Computed values

Compound & Space group & System & Functional & Remark & Result \\
\hline
4H-CSi & P6_3mc & F on the C site (FC), quasi-cubic C site, spin moment 0 μB in charge state +1 and 1 μB in charge state 0 & r2SCAN meta-GGA & from an extrapolated curve; such barriers missed their lab check, and real ones can be far lower & ΔEb for electron capture, q = +1 (classical, from potential energy curves along the configuration coordinate) 0.06 eV; electron capture barrier from Marcus theory (initial charge state +1) 0.07 eV; Marcus hole-capture barrier, q = 0 1.25 eV \\
a-HfO2 with a surface OH coverage of 6.7 per nm² & - & reaction [C2H5S]* + HfCl4 → Cl* + [C2H5S]HfCl3 at a full inhibitor layer of ethanethiol (bound by EtSH + OH* → C2H5S* + H2O; 3.3 per nm²), surface cell area 1.19 nm² & ωB97M-V//r2SCAN+rVV10 & not checked against measurements; one patch of a glass that a learned potential made & reaction energy from the separated reactants to the separated products 0.13 eV \\
adsorbed Ru(CH3)Cl3 on Ru(0001) & - & - & rev-vdW-DF2 & - & net atoms-in-molecules (AIM) charge of the adsorbate -1.02 e; Δφ on adsorption at 1.02 nm² per adsorbate -0.43 eV; wavenumber of the stiffest harmonic adsorbate mode 2998 cm⁻¹ \\
otherwise H-covered Si(110) & - & band of the umbrella of CH3 bonded to Si (one mode per cell) at the reacting site after the step SiH3CH3(g) → SiH2CH3* + H* (at two bonded surface atoms (bare Si and bare Si)), 1.3 nm² cell & rev-vdW-DF2 & the product may have lower forms & band position (harmonic approximation) 1234 cm⁻¹ \\
interstitial H at the coincidence interface of NiAl(110) with Ta-terminated WC-type TaN(0001) & - & one solute atom per 1.51 nm², matched at 13:20 surface cells, rotated by 16.1°, TaN strained by 1.5% and -0.6% & r2SCAN meta-GGA & this method missed its lab check; an idealized interface, with no sites tried inside the TaN; the host has moments that may be an artifact; the conductor would break within itself first & Rice-Wang change in work of separation per solute atom, solute on the TaN fracture surface (negative if embrittling) -1.35 eV; ΔW_sep (solute on the TaN fracture surface) -0.14 J/m² \\
Hf substituting for one Rh atom at a depth of 5.2 Å in Rh(110) & - & - & BEEF-vdW on rescaled rev-vdW-DF2 geometries & the same calculation in rev-vdW-DF2 missed its lab check on pure metals & substitution energy of Hf for Rh relative to bulk Hf and bulk Rh -2.56 eV \\
rutile TiO2 & - & (101) film at +0.5% biaxial strain, space group P21/c, the ideal rutile cell's axes, single domain at 0 K and fixed strain & DFT-LDA & the same calculation in r2SCAN+rVV10 missed its lab check; undoped rutile TiO2 comes out much too soft & lowest eigenvalue of ε(0) 222; second-largest principal static dielectric constant 239; static relative permittivity εr (maximum principal value) 437 \\
the gas-phase reaction Pt(CH3)2(cod) → Pt(CH3)2 + cod & - & cod: 1,5-cyclooctadiene & CCSD(T)//PBE0-D3(BJ) & not checked against measurements & ΔH_rxn at 298 K 234.5 kJ mol⁻¹ \\
ScCl adsorbed on Sc/Si-terminated ScSi(010) (axes c < a < b) & - & - & RPBE//rev-vdW-DF2 & the same calculation in rev-vdW-DF2 missed its lab check; the program warned about an electronic state & formation energy w.r.t. Sc(s) + HCl(g) + H2(g) -1.45 eV \\
C6H6 adsorbed on W(110) & - & - & detailed balance with unit sticking on rev-vdW-DF2 & this method missed its lab check on binding energies & base-10 logarithm of the desorption rate constant in s⁻¹ at 200 °C -10.4; base-10 logarithm of the desorption rate constant in s⁻¹ at 300 °C -5.7; base-10 logarithm of the desorption rate constant in s⁻¹ at 400 °C -2.4 \\
bare Mo(110) & - & ordered monolayer of the carboxylic acid C13H10O2 (R-COOH → RCOO* + ½ H2, R = biphenyl-4-yl), 4.77 molecules per nm², 2 per cell & BEEF-vdW on rev-vdW-DF2 geometries & not checked against measurements & ΔE_rxn per molecule (vs uncoated surface + gas, negative if favourable) -2.28 eV; substrate work function before coating 4.79 eV \\
InGaZnO4 in a low-density amorphous state at 4.75 g/cm³ & - & O atom (bonded to 1 Ga and 2 Zn; 3.80 Å from the defect) at an O vacancy holding two H (charge +2; as one H on metal and a hydroxyl; the missing O was bonded to 2 In and 1 Ga; nearest metals Ga at 1.7 Å, In at 2.0 Å, In at 2.4 Å, Ga at 3.3 Å and Zn at 3.8 Å) & r2SCAN meta-GGA & not checked against measurements; a learned potential made the glass; without the cell's charged background, about 0.2 eV higher per unit of positive charge; with the core hole its sign may differ & O 1s XPS binding energy shift (initial-state approximation) referenced to the mean of all O sites in the defect-free film -0.22 eV; defect-induced initial-state shift in the O 1s binding energy of the same atom 0.34 eV \\
a (001) superlattice of anatase TiO2 and ZrO2 & - & 2 and 2 cation planes in turn, stress-free, space group P21/m, the ideal anatase cell's axes a ≤ b, single domain at 0 K and fixed strain & DFT-LDA & the same calculation in r2SCAN+rVV10 missed its lab check & lowest eigenvalue of ε(0) 13.5; second-largest principal static dielectric constant 30.1; static relative permittivity εr (maximum principal value) 38.5 \\
wurtzite AlN co-doped with Ca (8.33% of cation sites) and Ti (8.33% of cation sites) & - & (0001) film, biaxial strain ε = -2%, one quasi-random cation arrangement in an Al40Ca4Ti4N48 cell & DFT (PBEsol) & not checked against measurements & c-axis longitudinal speed of sound under open-circuit conditions 10.00 km s⁻¹ \\
gas-phase reaction B(OMe)3 + H2O → B(OH)(OMe)2 + MeOH & - & - & transition-state theory on r2SCAN-D4//PBE0-D3(BJ) & not checked against measurements; the barrier from the reactants' complex may be much higher & log10 of the pseudo-first-order rate constant in s⁻¹ at 100 Pa of co-reactant and 200 °C -6.7; log10 of the pseudo-first-order rate constant in s⁻¹ at 100 Pa of co-reactant and 300 °C -5.0; log10 of the pseudo-first-order rate constant in s⁻¹ at 100 Pa of co-reactant and 400 °C -3.8 \\
reaction NiCp2* → Ni(cyclo[CCHCHCHCH])(Cp)* + H* on Ni/Si-terminated NiSi(111) precovered with 1.9 (Cp) per nm² & - & supercell area of 1.54 nm² & harmonic transition-state theory on r2SCAN+rVV10//rev-vdW-DF2 & the same calculation in rev-vdW-DF2 missed its lab check on clean surfaces' barriers; any barrier to entering the layer is left out; may be too fast, as any rise to the separated fragments isn't counted & decadic logarithm of the reactive sticking coefficient at 300 °C in the absence of blocking by the layer -0.5 \\